- Al4PAs3 (P3m1, #156), (11-20) facet, 7.9 Å thick film: r2SCAN+rVV10 E_vac − E_VBM 5.9 eV
- Ru3WSi2 (P4/mmm, #123), (110) facet, 8.1 Å thick film: rev-vdW-DF2 WF 5.1 eV
- Sc4TiAl3 (P4/mmm), neutral Ti vacancy, 32-atom cell: rev-vdW-DF2 D(E) averaged from about 0.4 eV below to about 0.4 eV above EF 0.778 states/eV per atom, spin polarisation in the vicinity of the Fermi level 1.57 %, cell spin magnetic moment 8.627 Bohr magnetons, maximum atom-resolved spin moment 1.505 Bohr magnetons
- AgRhF4 (P21/c), neutral Rh vacancy, 24-atom cell: PBEsol (remark: doubtful: the moment doesn't fit the electron count, so bands are partly filled on this k-mesh) calculated largest eigenvalue gap in the neighborhood of the Fermi level 0.459 eV, calculated energy of the lowest unoccupied state relative to the highest occupied state 0.000 eV
- Sc6Zr2Ag (P-62m), (10-10) surface, 14.6 Å film: HSE06 calculated energy band gap 0.0 eV
- Pd2Co (Immm, #71), (001) facet, 8.1 Å thick film: PET-OMat-S (machine-learned potential) E_surf 1.7 J m⁻²
- Hf3TaSiC (Aem2): BLYP (remark: doubtful: it includes the strain energy of another functional's geometry) ΔEf -0.3 eV atom⁻¹
- NaCsSb (I4/mmm, #139), Bi(Sb) defect, site fraction 1/10: PBEsol D(E) averaged from about 0.4 eV below to about 0.4 eV above EF 0.262 states/eV per atom
- Bi2CoHf4 (I4/mcm, #140), (100) facet, 10.9 Å thick film: r2SCAN+rVV10 E_surf 1.5 J m⁻²
- ZnCaGe2N4 (I-4, #82): PBEsol ρ 5.137 g/cc, mean nearest-neighbour (NN) spacing 1.946 Å, lattice constant a 4.953 Å, c 8.084 Å, average distance from Ge to its 4 nearest neighbors 1.869 Å
- LaCaS2, thin film exposing the (110) face, film thickness ~12 Å, {100}-oriented with respect to the parent cubic axes: MS0 calculated energy band gap 0.0 eV
- Cd3O2Cl2 (P21/c, #14), (001) facet, 6.0 Å thick film: PBEsol calculated energy band gap 1.7 eV
- CrTlF6 (R-3, #148), neutral V(F) defect, supercell of 32 atoms: PBEsol cell spin magnetic moment 11 Bohr magnetons, maximum atom-resolved spin moment 2.615 Bohr magnetons
- Pd2Y3 (P4/mbm, #127), (100) facet, 15.4 Å thick film: r2SCAN WF 3.3 eV
- BiHg4KAs2 (P4mm, #99): HSE06 (remark: doubtful: it includes the strain energy of another functional's geometry) enthalpy of mixing ΔH_mix from the P4/mmm end members KHg4Bi3 and KHg4As3 28.36 meV/atom
- Cu5Sb (C2/m, #12), (010) facet, 3.7 Å thick film: r2SCAN+SOC (remark: doubtful: it includes the strain energy of another functional's geometry) E_surf 1.2 J m⁻²